clean GaAs(110), surface Ga atom (bonded to 3 As, and to N of the adsorbate; 0.2 Å below the adsorbate-free surface's top heavy atom; one of 2 alike) beside intact adsorbed Zr(NMe2)4, adsorbed at an areal density of 0.74/nm² by r2SCAN+rVV10 => shortest Ga–As bond 2.45 Å, longest Ga–As bond length 2.50 Å, length of the Ga-N bond to the adsorbed species 2.08 Å